First-principles data

HCN* dissociation to CH* + N* on the CoSi(100) surface exposing both Co and Si by harmonic transition-state theory on RPBE//rev-vdW-DF2 -> log10 k$_{f}$(200 °C) in s⁻¹ -4.1, log10 k$_{f}$(300 °C) in s⁻¹ -1.2, log10 k$_{f}$(400 °C) in s⁻¹ 0.8, base-10 logarithm of the per-site reverse rate constant in s⁻¹ at 300 °C and unit coverages 2.3, reactive sticking coefficient at 300 °C (log10) -12.3
Hf(SiCl$_{3}$)Cl$_{3}$ → HfCl$_{3}$ + SiCl$_{3}$ (gas phase) by PBE0-D3(BJ)//ωB97X-D3(BJ) (remark: not checked against measurements) -> BDE(0 K) 2.72 eV